Simulation summary

- Ag₂PbAsI (P3m1), +1.5% biaxial strain in the (0001) plane: GGA-PBEsol ΔE vs. the undeformed cell 2.411 meV per atom, mean in-plane normal stress in the tension-positive convention 0.965 GPa
- TmHo₂Fe₃Al₈ (Immm): GGA-PBE E_form -0.38 eV/atom